Simulation summary

Task: estimate the LAK on r2SCAN+rVV10 geometries result for 2H-MoSe2:O (P63/mmc, [O] = 3.2×10²⁰ cm⁻³, 1% of Se sites) (bulk layered structure, periodically repeated neutral impurities, r2SCAN+rVV10 lattice of the pure host, spin-orbit coupling not included) (remark: not checked against measurements).
Answer: energy shift of the top of the valence band on doping, with the cores of the host atoms lined up 0.020 eV, Bloch spectral weight of the VB edge 98 %, O share of the VB edge 0.7 %, doping-induced conduction band edge shift (aligned at the host cores) 0.015 eV, CBM spectral weight 96 % and CBM weight on O 0.1 %

Task: estimate the PBEsol on rescaled r2SCAN geometries result for H migration by the interstitial mechanism in MoSi2 (space group I4/mmm) (remark: not checked against measurements).
Answer: energy barrier to diffusion parallel to the (001) plane uncorrected for zero-point vibrations 0.42 eV and diffusion barrier in the (001) plane with r2SCAN zero-point correction 0.42 eV

Q: What does RPBE//rev-vdW-DF2 give for the reaction Ir(CH2CHCHCH2)(Cp)* → Ir(CH2CHCCH2)(Cp)* + H* on Ir(111) precovered with 5.6 NH per nm² (slab area 1.61 × 10⁻¹⁴ cm² per cell) (remark: the layer has a lower arrangement that the search missed; counts from the reactant's rearranged layer; the top may be too high, as its layer is in a higher form than the reactant's; the search may have missed a lower arrangement of the layer; any barrier to entering the layer is left out)?
A: The transition-state energy relative to the gas-phase reactant is 1.80 eV.

Task: estimate the RPBE//r2SCAN+rVV10 result for the reaction Al(OiPr)* + F* + iPrOH(g) → Al(OiPr)2* + HF(g) at a top Al atom (originally bonded to 3 O and 3 F) on α-Al2O3(0001) slab with a fluorinated surface holding 15.3 F per nm² (periodic surface cell, 1.37 nm² in area) (remark: not checked against measurements; a state may be metastable).
Answer: reaction energy for uptake of the ligand 1.82 eV

Q: What does HISS give for an interstitial H atom paired with interstitial O in monoclinic HfO2 (space group P2_1/c, monoclinic) (total spin moment of 0 μB in the +1 charge state and 1 μB in the 0 charge state, with a metastable structure in the 0 charge state) (remark: one charge is never the lowest (negative U); this method missed its lab check)?
A: The (+/0) thermodynamic transition level above the valence band edge is 3.19 eV and the (+/0) thermodynamic transition level below the conduction band edge is 3.39 eV.

Q: What does PBEsol ΔSCF on r2SCAN geometries give for a Mg-on-Ga substitution paired with a N-on-P substitution in zincblende GaP (charge -1, atom: Mg with 1 N at 2.11 Å and 3 P at 2.52 Å, part of the defect) (remark: such values missed their lab check, which had only other elements; one k-point can split like atoms by about 0.3 eV; the frozen core may make Mg's shifts 10 to 20% too large)?
A: The Mg 2p BE shift referenced to the magnesium-on-gallium defect with charge -1 is 0.52 eV.

Task: estimate the transition-state theory on ωB97M-V//r2SCAN+rVV10 result for the ligand transfer F* + SiI4 → I* + SiFI3, which hands I to a top La atom (originally bonded to 9 F) on LaF3(0001) facet (periodic surface cell, 1.33 nm² in area) (remark: r2SCAN+rVV10 missed its lab check on barriers; other bonds change too).
Answer: log10 of the pseudo-first-order rate constant in s⁻¹ per free site, from the gas at 1 Torr and 150 °C 4.1, log10 of the pseudo-first-order rate constant in s⁻¹ per free site, from the gas at 1 Torr and 250 °C 3.3, log10 of the pseudo-first-order rate constant in s⁻¹ per free site, from the gas at 1 Torr and 350 °C 2.8, log10 of the rate constant (s⁻¹) from the adsorbed state at 150 °C 7.5, log10 of the rate constant (s⁻¹) from the adsorbed state at 250 °C 8.4 and log10 of the rate constant (s⁻¹) from the adsorbed state at 350 °C 9.1

Task: estimate the r2SCAN + transition-state theory result for O interstitial in amorphous Ga-Zn-O (Ga:Zn = 1:5) (mean across sites) (remark: a learned potential made the glass; not checked against measurements; it may sooner change its charge at some sites; a lower hop is often missed).
Answer: log10 of the excess oxide-ion jump frequency per second via the lowest-barrier path, q = -2, at 100 °C 3.7, log10 of the excess oxide-ion jump frequency per second via the lowest-barrier path, q = -2, at 250 °C 6.4 and log10 of the excess oxide-ion jump frequency per second via the lowest-barrier path, q = -2, at 400 °C 8.0

Task: estimate the optB86b-vdW on r2SCAN geometries result for K migration by the vacancy mechanism in Al (space group Fm-3m) (on Al's site, paired with a vacancy of Al) (remark: the same calculation in r2SCAN missed its lab check on differences between solutes).
Answer: activation energy of diffusion with equilibrium vacancies 0.58 eV and Q at fixed vacancy concentration 0.06 eV

Task: estimate the HSE06 result for Co on Si's site in zinc-blende SiGe (space group F-43m) (an ordered alloy, charge -1, spin 1, about Cs symmetry, nucleus: Si with 4 Ge at 2.41 to 2.42 Å, 3.85 Å from the atom with the most spin, mean of 2 alike) (remark: the isotropic part lacks core polarization).
Answer: isotropic hyperfine interaction with the ²⁹Si nucleus 2.19 MHz and silicon-29 dipolar hyperfine coupling constant (A∥ − A_iso)/2 1.57 MHz

Task: estimate the DD-PBE0 on HSE06 geometries result for a La-on-Zr substitution paired with an interstitial H atom in monoclinic ZrO2 (charge +1, spin 1/2, about C1 symmetry, nucleus: Zr with 7 O at 2.03 to 2.45 Å, 2.06 Å from the atom with the most spin) (remark: a lower, rearranged state exists; the isotropic part is numerically unsure by about 3 MHz; the isotropic part lacks core polarization).
Answer: ⁹¹Zr isotropic hyperfine coupling constant 13.4 MHz

Q: What does G0W0@ωB97X-D3(BJ)//ωB97X-D3(BJ) give for gaseous Mo(CO)3(PMe3) (name: tricarbonyl(trimethylphosphine)molybdenum) (remark: not checked against measurements)?
A: The electron binding energy of occupied level 19, numbered downward from the highest with degenerate levels taken together is 23.0 eV, the electron binding energy of occupied level 20, numbered downward from the highest with degenerate levels taken together is 24.8 eV, the electron binding energy of occupied level 21, numbered downward from the highest with degenerate levels taken together is 32.7 eV and the electron binding energy of occupied level 22, numbered downward from the highest with degenerate levels taken together is 33.4 eV.

Task: estimate the ωB97M-V/SMD//B3LYP-D4 result for attack by H2O2, with retention of its O–O bond, that ruptures the Sn–O bond of a SnF3-OSn(OH)3 cluster representing SnO2 in aqueous medium (with 3 extra explicit water molecules and 1 M etchant, route where the new group first attaches to the metal) (remark: this method missed its lab check; includes the metal's uptake of water; the metal may hold too few waters; forms with a further bridge, which can be much lower, were left out).
Answer: ΔE_elec of the product complex vs. separated reactants -210.3 kJ/mol

Q: What does r2SCAN with HSE06 band edges + a polaron self-interaction correction give for an Er-on-Si substitution in Si2CN4 (space group Aea2, orthorhombic) (remark: the host's gap may be too narrow; this method missed its lab check; 4f levels left out)?
A: The (0/-) thermodynamic transition level above the valence band edge is 1.43 eV and the (0/-) thermodynamic transition level below the conduction band edge is 4.35 eV.

Q: What does ωB97M-V//ωB97X-D3(BJ) give for the gas-phase dissociative electron attachment e⁻ + FeCpMe(CO)2 → FeMe(CO)2⁻ + Cp (remark: not checked against measurements; the double hybrid and the other functionals disagree; spin-contaminated)?
A: The 0 K thermochemical threshold energy is 2.01 eV.

Task: estimate the PBEsol on r2SCAN geometries result for an Y-on-Si substitution in Ni3Si (space group Pm-3m, cubic) (remark: not checked against measurements).
Answer: solution energy of Y relative to bulk Y and bulk Si 2.28 eV

Q: What does PBEsol give for Ti diffusion along the Σ13 (31-40)[0001] symmetric tilt grain boundary in hcp Ru (remark: the same calculation in r2SCAN missed its lab check)?
A: The substitutional Ti energy relative to the most stable Ti site there is 0.00 eV, the energy of the Ti_Ru–V_Ru pair relative to the most stable Ti state there is 1.60 eV and the energy difference between the Ti interstitial or interstitialcy and the most stable state of Ti there is 2.33 eV.

Task: estimate the G₀W₀@r2SCAN + r2SCAN relaxation energies result for an interstitial Ni atom in Al7BN8 (space group Cm, monoclinic) (alloy with an ordered atomic arrangement) (remark: a lower state may be missing; less sure for a partly filled d or f shell; the host's gap may be too narrow; not converged with the cell's size; not checked against measurements).
Answer: (+/0) thermodynamic transition level above the valence band edge 2.74 eV

Task: estimate the HISS result for a C-on-O substitution in ordered Hf0.5Zr0.5O2 (space group Pc, monoclinic) (O site, CN = 2 Hf + 2 Zr, ⟨d⟩ = 2.19 Å, M = 1 μB (q = +5) and 0 μB (q = +4)) (remark: it has rearranged away from the named sites; one charge is never the lowest (negative U); an unsure charge correction; a lower structure may be missing; such values missed their lab check).
Answer: Franck–Condon relaxation energy in charge state +5 after a vertical transition from charge state +4 1.67 eV, Huang-Rhys parameter for charge state +5, from the relaxed geometry of charge state +4 34, ħΩ (charge +5, +5/+4 configuration coordinate) 45 meV, Franck–Condon relaxation energy in charge state +4 after a vertical transition from charge state +5 1.71 eV, Huang-Rhys parameter for charge state +4, from the relaxed geometry of charge state +5 32 and ħΩ (charge +4, +5/+4 configuration coordinate) 49 meV

Task: estimate the B3LYP-D4/C-PCM result for aqueous HF plus H3PO4 cleavage of the Si-O bond at Si(OH)2-O in the strained SiO2 ring model Si(OH)2O(SiH2O)2 (reactants plus 3 explicit H2O, preformed etchant complex conc. 1 M, associative mechanism) (remark: this method missed its lab check).
Answer: free-energy increase ΔG at 25 °C between the two states identified by ωB97M-V as setting the barrier 44.9 kJ/mol

Q: What does r2SCAN+rVV10 give for the etch step (*O)3Si(OCH3) + HCl(g) → (*O)3SiCl + CH3OH(g) (HCl replacing OCH3) on (101) α-cristobalite SiO2 bearing 4.9 OCH3 groups per nm² (simulation box with 1.63 nm² in-plane area) (remark: this method missed its lab check on barriers)?
A: The forward barrier from the adsorbed state is 1.28 eV, the saddle-point energy relative to the separated-reactant asymptote is 0.91 eV, the transition-state energy relative to the adsorbed products is 1.03 eV and the overall Ea (max. rise from any state to a later one, incl. desorption) is 1.28 eV.

Task: estimate the r2SCAN+rVV10 result for the reaction Si-O + CH3OH → Si-OCH3 + H-O of one molecule with one Si-O bond in amorphous silicon oxycarbide with 9% C and no H (modelled as Si42C10O64) (at one 1.67 Å bond picked for a low transition state, with the attacked Si bonded to 4 O, and the leaving O to 2 Si at an angle of 158° to the bond) (remark: barely checked against measurements; the glass is a bond-switching model; probably about 0.2 eV too low, to judge by coupled cluster on molecules).
Answer: reaction barrier measured from the free molecule and the empty glass -0.49 eV

Task: estimate the RPBE//rev-vdW-DF2 result for the reaction cyclo[CH(SiCl)CHCHCHCH]* → cyclo[CH(Si)CHCHCHCH]* + Cl* on Si-terminated HfSi(210) (axes b < c < a) (remark: not checked against measurements).
Answer: energy change of the surface reaction, each species adsorbed on its own 0.05 eV

Q: What does r2SCAN+rVV10 give for layered hexagonal (held flat) AlN with Zn on 8.33% of the cation sites and Ti on 8.33% of the cation sites (clamped to the wurtzite phase's (0001) plane at +3% biaxial strain, one quasi-random Al40Zn4Ti4N48 cell)?
A: The cell volume normalized per cation site is 19.49 Å^3, the axial ratio c/a is 1.334 and the mean in-plane stress (tensile positive) is -11.8 GPa.